Task: estimate the WC result for L12 FePt3 (Pm-3m) (+0.8% biaxial strain in the (001) plane) (remark: not the ground state).
Answer: D(E) averaged from about 0.2 eV below to about 0.2 eV above E_F 1.153 states/eV per atom, mean Fermi velocity ⟨v_F⟩ 3.014 10⁵ m/s, spin polarisation of the electronic states near the Fermi level -38.97 % and maximum spin magnetic moment on a single atom 3.164 μB
Experiment gives unstrained FePt3 (Cu3Au type, Pm-3m) an ordered moment of 3.3 μB (for Fe, atomically ordered, neutron diffraction).

Task: estimate the HSE03 result for Au1 Na4 P2 Rb1 (R-3m, rhombohedral).
Answer: calculated VBM–CBM gap 0.99 eV

Task: estimate the DFT (PBEsol) result for BaSrH3Cl (C2/m) (remark: doubtful).
Answer: electron effective mass 0.55 m0

Task: estimate the DFT (PBEsol) result for Ag1 Cu1 In2 Se4 (I-4, tetragonal) (+1.5% shear strain between [001] and [100]) (remark: without LO-TO splitting).
Answer: ω_max(Γ) 209 1/cm

Q: What does revPBE0 give for Co2 Ir2 Sb4 Se3 Te1 (P1, triclinic) (remark: doubtful: it includes the strain energy of another functional's geometry)?
A: The formation energy referenced to the R3 phases of Ir4Sb4TeSe3 and Co4Sb4TeSe3 is 2.748 meV/atom.

Task: estimate the PET-OMat-S+D3(BJ) (machine-learned potential) result for Al1 Ga1 P2 (C2/m, monoclinic).
Answer: Tr(κ_L)/3 at room temperature 29.44 W m⁻¹ K⁻¹ and average κ_L at room temperature (isotopically pure) 30.17 W m⁻¹ K⁻¹

Q: What does DFT (r2SCAN) give for Ca1 Ga1 Lu1 Si1 (Amm2, orthorhombic)?
A: The EPC constant λ is 0.494 and the electronic mean free path ℓ at room temperature is 3.504 nm.

Task: estimate the revTPSS result for Sc2B (P-3m1) (on the lattice of Sc2C).
Answer: D(E) averaged from about 0.2 eV below to about 0.2 eV above E_F 1.350 states/eV per atom and mean Fermi velocity ⟨v_F⟩ 2.321 10⁵ m/s